Calculated properties

At the HSE06 level, Ba2AuCu in Fm-3m shows a density of states within about 0.2 eV of the Fermi level of 0.791 states/eV per atom and a mean Fermi velocity of 5.796 10⁵ m/s.
At the r2SCAN+rVV10 level, a neutral O vacancy (site 1 of 3) in NiSe2O5 in C2/c (32-atom cell, from the pure elements) shows a defect formation energy of 1.70 eV.
According to vdW-DF3-opt1, a Rh dopant on a Zr site (RhZr) in monoclinic TiZrSe4 in No. 10 (1-in-4 replacement) has a density of states within about 0.4 eV of the Fermi level of 0.279 states/eV per atom.
According to HSE06, a neutral W monovacancy (VW) (site 2 of 2) in trigonal SnW2NbS8 in No. 156 (36-atom cell, chemical potentials of the pure elements) (remark: doubtful: it includes the strain energy of another functional's geometry) has a defect formation energy of 5.55 eV.
At the EV93 level, orthorhombic Ni2PdB in No. 63 shows a density of states within about 0.2 eV of the Fermi level of 0.637 states/eV per atom.
At the r2SCAN level, a (1 1 0) slab of monoclinic Ni3Fe2Mn in No. 12 (slab thickness = 9.3 Å) shows a work function of 3.94 eV.
According to r2SCAN, a (11-20) slab of rhombohedral CdK2Rb2P2 in No. 166 (slab thickness = 11.6 Å) has an ionization potential of 2.61 eV.
According to WC, a (1 1 0) slab of tetragonal Fe2MnF8 in No. 121 (slab thickness = 10.0 Å) (remark: not the ground state; doubtful: the result may owe much to the strain of another method's geometry) has a net moment of 1.35 μB per atom.
According to r2SCAN, a N dopant on an O site (NO) in trigonal Lu2O2S in No. 164 (1-in-12 replacement) has a net spin moment of the cell of 1 μB and a largest spin moment on one atom of 0.645 μB.
At the SevenNet-0+D3(BJ) (machine-learned potential) level, the (010) surface of RbCO2 in Pbam (5.6 Å film) shows a surface energy of 1.29 J/m².
According to HSE06, triclinic Al5In2GeSb6 in No. 1 (long dopant–dopant distance) has a calculated gap between filled and empty levels of 0.000 eV.
According to HSE06, orthorhombic Ir5Mn in No. 65 has a density of states within about 0.2 eV of the Fermi level of 0.565 states/eV per atom, a spin polarisation near the Fermi level of 31.36 % and a largest spin moment on one atom of 3.861 μB.
At the r2SCAN level, Al substituting for In (site 6 of 6) in ZnIn6GeN8 in Pm (1 in 12) shows a calculated widest gap near the Fermi level of 0.250 eV and a calculated gap between filled and empty levels of 0.250 eV.
According to HSE06, Nb4GeSe8 in F-43m has a calculated band gap of 0.00 eV.
At the HSEsol level, tetragonal Al5Co4Ru in No. 123 shows a density of states within about 0.2 eV of the Fermi level of 0.168 states/eV per atom.
According to LDA, a (1 0 0) slab of orthorhombic AlZn2Cu in No. 59 (slab thickness = 4.3 Å) (remark: doubtful: it includes the strain energy of another functional's geometry) has a surface energy of 1.43 J/m².
According to BEEF-vdW, a Zr dopant on a Nb site (ZrNb) in tetragonal NbSr2O4 in No. 139 (1-in-5 replacement) has a density of states within about 0.4 eV of the Fermi level of 0.310 states/eV per atom.
At the PBEsol level, orthorhombic AlZnAu2Sr in No. 22 shows a volume of 21.0 Å³ per atom.
At the vdW-DF3-opt1 level, a neutral Ti monovacancy (VTi) (8-fold site) in tetragonal Pd4MnTi3 in No. 123 (supercell size: 32 atoms) shows a density of states within about 0.4 eV of the Fermi level of 0.673 states/eV per atom.
At the HSE06 level, neutral Cu on the As site (CuAs) in tetragonal CuSrAs in No. 109 (54-atom cell, chemical potentials of the pure elements) (remark: doubtful: it includes the strain energy of another functional's geometry) shows a defect formation energy of 3.30 eV.
At the PET-MAD-S 1.6 (machine-learned potential) level, Na2ZnSiSe4 in I-4 shows a volume of 25.5 Å³ per atom.
According to LDA, Rb2TeSe2 in Cmc21 has a mean electron mass of 0.59 electron masses.
At the r2SCAN+rVV10 level, a Br dopant on a Te site (BrTe) (site 2 of 5) in triclinic Mo3WSe3Te5 in No. 1 (1-in-10 replacement) shows a lattice constant a of 3.441 Å, a lattice constant b of 5.959 Å, a lattice constant c of 14.22 Å, a mean distance from the doped site to its 3 nearest neighbours of 2.651 Å and a change in volume per atom of -0.768 %.
At the LDA level, a Se dopant on a Br site (SeBr) (site 1 of 2) in monoclinic Li2BrI in No. 8 (1-in-12 replacement) shows a net spin moment of the cell of 1 μB and a largest spin moment on one atom of 0.313 μB.
At the LDA level, hexagonal InZr4C2S in No. 187 shows a density of states within about 0.4 eV of the Fermi level of 0.279 states/eV per atom.
At the PET-MAD-S 1.6 (machine-learned potential) level, the (110) surface of Li2CaBr4 in C2/m (8.1 Å film) shows a surface energy of 0.25 J/m².
According to HSE06, a neutral S monovacancy (VS) (site 5 of 5) in a sheet of Pt3TeS5 (27-atom cell, chemical potentials of the pure elements) has a defect formation energy of 2.35 eV.
At the MACE-MPA-0 (machine-learned potential) level, monoclinic ZrScSr2O6 in No. 14 shows an energy of formation of -3.18 eV per atom.
According to PBEsol, a (1 0 0) slab of tetragonal ZnCdMg2Se4 in No. 121 (slab thickness = 8.9 Å) has a surface energy of 1.09 J/m².
At the vdW-DF level, the neutral Ga self-interstitial (Ga_i) in hexagonal GaZr2N in No. 194 (supercell size: 32 atoms) shows a density of states within about 0.4 eV of the Fermi level of 0.383 states/eV per atom.
According to TM, a (0 0 1) slab of orthorhombic Gd2S3 in No. 62 (slab thickness = 7.5 Å) (remark: doubtful: it includes the strain energy of another functional's geometry) has a surface energy of 0.99 J/m².
At the HSE06 level, a neutral Rh monovacancy (VRh) (14-fold site) in trigonal Rh9La3B2Ge in No. 164 (supercell size: 30 atoms) shows a density of states within about 0.4 eV of the Fermi level of 0.361 states/eV per atom.